Crystal  Space group  Case  Theory  Remark  Result
YScN2  #123  -  rev-vdW-DF2  doubtful: the gap is so narrow that the bands may be crossed or inverted  computed band gap Eg 0.0 eV
YLu2ScO6  #146  (11-20) biaxial strain, ε = -1%  PBEsol  doubtful  mh* (harmonic average over directions) 1.202 m₀
Sr2TiMoS6  #87  -  LDA  -  density of electronic states g(E) within roughly 0.2 eV on either side of the Fermi level 0.513 states/eV per atom; largest local spin magnetic moment μ_spin 0.000 Bohr magnetons
ordered PbS0.5Se0.5  #123  -  r2SCAN  -  bulk elastic modulus 55 GPa